Calculated properties

Formula & Symmetry & Case & Theory & Electronic density of states near the Fermi level (within about 0.4 eV) [states/eV per atom] \\
\hline
orthorhombic In2 S4 Sc1 & No. 74 & - & GGA-PBEsol & 0.399 \\
monoclinic Nb1 S1 Se7 W3 & No. 6 & Vac$_{Se}^{×}$ center (site 2 of 7), 24-atom cell & optB88-vdW & 0.406 \\